Calculated properties

SnCd3SSe3 (Fmm2, orthorhombic)
functional: HSE06 hybrid DFT
calculated band gap: 0.0 eV

SrCaMgPSb (Cmc2_1, orthorhombic)
functional: SevenNet-l3i5 (machine-learned potential)
G_Hill: 21.33 GPa
Hill-averaged Young's modulus: 54.74 GPa
Poisson's ratio (Hill): 0.283
polycrystalline longitudinal sound velocity: 4.471 km/s
aggregate shear-wave velocity VS: 2.461 km/s
Debye temperature from elastic wave velocities: 266.6 K

famatinite-type Cu3SbSe4, As substitutional on Cu (site 1 of 2), 1/12 substitution
functional: r2SCAN meta-GGA
substitution energy E_sub: 1.9 eV

HgZn2SeTe2 (Pm), neutral Te vacancy (site 2 of 4), 24-atom cell
functional: r2SCAN+D3(BJ)
calculated widest gap in the density of states around EF: 0.885 eV
calculated HOMO-LUMO gap: 0.885 eV

NiPdCu4Zn6 (I4/mmm)
functional: HSE06 hybrid DFT
calculated band gap: 0.0 eV

MgTeMoO6 (P2_12_12, orthorhombic), 2D slab, 1-layer slab
functional: r2SCAN meta-GGA
E_vac − E_VBM: 8.2 eV

YPtPdIn, (110) slab, ~12 Å thick, outermost In replaced by Al
functional: r2SCAN meta-GGA
remark: doubtful
N(E) within ~0.2 eV of EF: 0.558 states/eV per atom

Ba4PBiO (I4mm), (100) surface, 5.1 Å film
functional: HISS+SOC
remark: doubtful: it includes the strain energy of another functional's geometry
surface energy γ: 0.4 J/m^2

MgTaNi2 (P4/mmm, tetragonal), Nb substitutional on Ta, 1/8 substitution
functional: r2SCAN meta-GGA
cell parameter a: 3.082 Å
cell parameter along the c axis: 6.240 Å
average distance from the dopant site to its 8 nearest neighbors: 2.556 Å
ΔV_atom/V_atom: 0.086 %

Zr8CN2 (001) surface (C2/m, monoclinic), film thickness 14.6 Å
functional: HSE06 hybrid DFT
work function: 4.1 eV

BaAg5Ga2 (Immm), (010) surface, 11.3 Å film
functional: r2SCAN meta-GGA
surface energy γ: 0.8 J/m^2

D019 Ti3Sn (P6_3/mmc, hexagonal), Ge substitutional on Sn, 1/6 substitution
functional: HSE06 hybrid DFT
N(E) within ~0.4 eV of EF: 0.743 states/eV per atom

Ti3ZnN (P6_3/mmc, hexagonal)
functional: PET-OMAD-S (machine-learned potential)
remark: without LO-TO splitting
top zone-centre optical mode: 832 cm^-1

Ca2ZnO3 (Immm, orthorhombic)
functional: GW (G₀W₀@r2SCAN)
calculated widest gap in the density of states around EF: 4.662 eV
calculated HOMO-LUMO gap: 4.662 eV

SrZrCu10 (Pmmm, orthorhombic)
functional: vdW-DF-cx
N(E) within ~0.4 eV of EF: 0.542 states/eV per atom

Si2CN4 (Pc, monoclinic)
functional: HSE06 hybrid DFT
calculated widest gap in the density of states around EF: 5.799 eV
calculated HOMO-LUMO gap: 5.799 eV

LiYS2 (110) surface (I4_1/amd, tetragonal), film thickness 9.5 Å
functional: HISS
E_vac − E_VBM: 5.7 eV

Ti5O9 (P-1), C substituting for O (site 8 of 9), 1 in 18
functional: r2SCAN meta-GGA
N(E) within ~0.4 eV of EF: 0.406 states/eV per atom
near-EF spin polarization: 44.82 %
net spin magnetization integrated over the cell: 1.99 μB
largest atomic spin magnetic moment: 0.254 μB

Ca2Pd9Sb4 (P-3m1, trigonal)
functional: DFT (PBEsol)
ΔHf: -0.6 eV per atom

Cd2Hg2SeTe3 (P-4m2)
functional: DFT-LDA
G_Hill: 14.74 GPa
Hill-averaged Young's modulus: 40.14 GPa
elastic modulus C11: 72.50 GPa
elastic modulus C12: 30.85 GPa
elastic modulus C13: 42.18 GPa

manganese monoselenide (P4/nmm, tetragonal)
functional: r2SCAN+rVV10
cell parameter a: 4.206 Å
cell parameter along the c axis: 5.261 Å

TiWP2 (10-10) surface (P-3m1, trigonal), film thickness 11.0 Å
functional: optB86b-vdW
calculated band gap: 0.0 eV

Hf2CrN3 (001) surface (Immm, orthorhombic), film thickness 18.4 Å
functional: HSE06 hybrid DFT
work function: 3.8 eV

Ti2CSb (10-10) surface (P6_3/mmc, hexagonal), film thickness 13.9 Å
functional: DFT (PBEsol)
N(E) within ~0.2 eV of EF: 0.788 states/eV per atom

Pb7SSe4Te2 (C2/m, monoclinic), neutral Li interstitial, relative to the pure elements, supercell of 42 atoms
functional: DFT (PBEsol)
remark: doubtful
formation energy E_f: -0.4 eV

VWCr2 (110) surface (Fm-3m, cubic), film thickness 6.2 Å
functional: MACE-MPA-0 (machine-learned potential)
surface energy γ: 2.9 J/m^2

GaBP2 (11-20) surface (P3m1, trigonal), film thickness 8.7 Å
functional: HSE06 hybrid DFT
surface energy γ: 0.4 J/m^2

Ca3PdAl3Ge2 (P-62m)
functional: MACE-MPA-0 (machine-learned potential)
elastic modulus C44: 52.50 GPa
Poisson's ratio (Hill): 0.236
polycrystalline longitudinal sound velocity: 5.422 km/s
aggregate shear-wave velocity VS: 3.186 km/s
Debye temperature from elastic wave velocities: 382.4 K

YNbN2 (Pnma), (100) surface, 5.6 Å film
functional: AM05
E_vac − E_VBM: 3.3 eV

V5As3 (C2/c, monoclinic), Ge substitutional on As (next to 2 As and 8 V), 1/12 substitution
functional: mBEEF
remark: doubtful: it includes the strain energy of another functional's geometry
substitution energy E_sub: -0.2 eV

Co2PdNi (11-20) surface (P-6m2, hexagonal), film thickness 3.8 Å
functional: vdW-DF2
N(E) within ~0.2 eV of EF: 1.528 states/eV per atom
near-EF spin polarization: -76.98 %
largest atomic spin magnetic moment: 1.964 μB

HfTe3 (P-1)
functional: rVV10
cell parameter a: 3.953 Å
lattice constant b: 6.021 Å
cell parameter along the c axis: 10.26 Å
density ρ: 7.700 g/cm³
mean nearest-neighbour (NN) spacing: 2.939 Å
Hf–neighbour distance averaged over the 8 closest atoms: 3.041 Å